Calculated properties

ωB97M-V//ωB97X-D3(BJ) gives gaseous AlH(PH3) (name: hydrido(phosphine)aluminium) a Al 3s share of the orbital emptied by vertical ionization of 42 %, a Al 3p share of the orbital emptied by vertical ionization of 32 %, a H 1s share of the orbital emptied by vertical ionization of 20 % and a root-mean-square radius of the orbital emptied by vertical ionization of 1.9 Å.
ωB97M-V//ωB97X-D3(BJ) predicts that gaseous Al(OAc) (name: (acetato)aluminium) has a Al 3s share of the orbital emptied by vertical ionization of 62 %, a O 2p share of the orbital emptied by vertical ionization of 16 %, a Al 3p share of the orbital emptied by vertical ionization of 15 % and a root-mean-square radius of the orbital emptied by vertical ionization of 1.8 Å.